Formula	System	Method	Remark	Result
the reaction Si2H6* → 2 SiH3* on Cu(111)	-	harmonic transition-state theory on RPBE//rev-vdW-DF2	it probably has a faster way to split	log10 of the backward rate constant in s⁻¹ (300 °C, per site at unit coverages) 9.4; log10 of the reaction probability per collision from the gas (300 °C) -4.8
reaction MoCp(CO)(NO)* → MoCp(CO)* + NO* on Mo(110)	-	harmonic transition-state theory on rev-vdW-DF2	this method missed its lab check on barriers; close to its periodic image, so may depend on the cell's size; an earlier saddle may be higher	log10 of the backward rate constant in s⁻¹ (300 °C, per site at unit coverages) 8.2
Si2H6(ads) → 2 SiH3(ads) on Rh(111) with 4.0 preadsorbed Cl atoms per nm²	simulation cell of 1.01 nm² in the surface plane	harmonic transition-state theory on optB88-vdW//rev-vdW-DF2	the same calculation in rev-vdW-DF2 missed its lab check on clean surfaces' barriers; an adsorbed state may be short-lived; the path may rise further; only an estimate, as no saddle converged; further bonds break past the saddle	log10 of the backward rate constant in s⁻¹ (300 °C, per site at unit coverages) -11.9
elementary step Ti(CH3)Cl3* + SiH3* → Ti(CH3)Cl2* + SiH3Cl* on Si-terminated C54-TiSi2(111)	-	harmonic transition-state theory on optB88-vdW//rev-vdW-DF2	the same calculation in rev-vdW-DF2 missed its lab check on barriers; a pose that displaces a surface atom is lower; a pose with a barely broken bond is lower	log10 of the backward rate constant in s⁻¹ (300 °C, per site at unit coverages) 6.9
the reaction SiBrCl3* → SiCl3* + Br* on Si-terminated Mo3Si(110)	-	harmonic transition-state theory on rev-vdW-DF2	this method missed its lab check on barriers; DFT didn't follow the whole path	log10 of the backward rate constant in s⁻¹ (300 °C, per site at unit coverages) -1.1; log10 of the reaction probability per collision from the gas (300 °C) -1.5
Langmuir–Hinshelwood reaction between Al(N(CH3)2)2* and CoCl2* yielding Al(N(CH3)2)2Cl* and CoCl* on the Al/Co-terminated CoAl(110) slab	-	harmonic transition-state theory on optB88-vdW//rev-vdW-DF2	the same calculation in rev-vdW-DF2 missed its lab check on barriers; the program warned about an electronic state	log10 of the backward rate constant in s⁻¹ (300 °C, per site at unit coverages) 3.4
surface reaction cyclo[CH2CH2CH2CH2CHCH]* → cyclo[CH2CH2CH2CHCHCH]* + H* over the Al-terminated (110) plane of Al3Ti	-	harmonic transition-state theory on RPBE//rev-vdW-DF2	a lower minimum than the products' lies just after the saddle	log10 of the backward rate constant in s⁻¹ (300 °C, per site at unit coverages) 5.2
the reaction CHC* → CH* + C* on Al/Sc-terminated Al3Sc(111) precovered with 13.8 N per nm²	1.16 nm² cell	harmonic transition-state theory on optB88-vdW//rev-vdW-DF2	the same calculation in rev-vdW-DF2 missed its lab check on clean surfaces' barriers; the surface itself rearranges; the layer rearranges into a higher form than its reference, and a lower one may exist; an adsorbed state may be short-lived; an adsorbed atom has sunk below the surface; the layer has a lower arrangement that the search missed; the barrier may be too high, as the path starts above the reactants' lowest state; counts from the reactant's rearranged layer; the top may be too high, as its layer is in a higher form than the reactant's; the layer is metastable	log10 of the backward rate constant in s⁻¹ (300 °C, per site at unit coverages) -9.4
surface decomposition of MoOCl4* to MoOCl3* + Cl* on the Si termination of Mo5Si3(110)	-	harmonic transition-state theory on rev-vdW-DF2	this method missed its lab check on barriers; a bond is so stretched that an adsorbate may be little more than its pieces; it probably has a faster way to split	log10 of the backward rate constant in s⁻¹ (300 °C, per site at unit coverages) 1.2
the reaction SiF3CH3* → SiF2CH3* + F* on Ir(111)	-	harmonic transition-state theory on RPBE//rev-vdW-DF2	-	log10 of the backward rate constant in s⁻¹ (300 °C, per site at unit coverages) 8.0; log10 of the reaction probability per collision from the gas (300 °C) -18.4
the reaction NH3* + Cl* → NH2* + HCl* on Al-terminated θ-CuAl2(001)	-	harmonic transition-state theory on RPBE//rev-vdW-DF2	-	log10 of the backward rate constant in s⁻¹ (300 °C, per site at unit coverages) 7.2
the reaction HiPr-amd* → iPr-amd* + H* on Co/Si-terminated CoSi2(110)	HiPr-amd: N,N'-diisopropylacetamidine, iPr-amd: N,N'-diisopropylacetamidinate	harmonic transition-state theory on RPBE//rev-vdW-DF2	-	log10 of the backward rate constant in s⁻¹ (300 °C, per site at unit coverages) 5.6; log10 of the reaction probability per collision from the gas (300 °C) -14.2
the reaction WO2Cl2* → WOCl2* + O* on W(110)	-	harmonic transition-state theory on r²SCAN+rVV10//rev-vdW-DF2	the same calculation in rev-vdW-DF2 missed its lab check on barriers; the saddle has no imaginary mode on a rigid slab; it probably has a faster way to split; further bonds break past the saddle	log10 of the backward rate constant in s⁻¹ (300 °C, per site at unit coverages) 3.8; log10 of the reaction probability per collision from the gas (300 °C) 0.0
the reaction H2* → 2 H* on Ru(10-15) precovered with 2.4 (Cp) per nm²	1.69 nm² cell	harmonic transition-state theory on RPBE//rev-vdW-DF2	the search may have missed a lower arrangement of the layer	log10 of the backward rate constant in s⁻¹ (300 °C, per site at unit coverages) 8.4; log10 of the reaction probability per collision from the gas (300 °C, if the layer doesn't block it) -0.2
reaction CHC* → CH* + C* on the Si-terminated tetragonal WSi2(112) surface	-	harmonic transition-state theory on rev-vdW-DF2	this method missed its lab check on barriers; the surface itself rearranges; a much lower path may exist	log10 of the backward rate constant in s⁻¹ (300 °C, per site at unit coverages) -0.2
SiClI3(ads) → SiClI2(ads) + I(ads) on CoSi(100) with mixed Co/Si termination	-	harmonic transition-state theory on optB88-vdW//rev-vdW-DF2	the same calculation in rev-vdW-DF2 missed its lab check on barriers	log10 of the backward rate constant in s⁻¹ (300 °C, per site at unit coverages) 7.0; log10 of the reaction probability per collision from the gas (300 °C) 0.0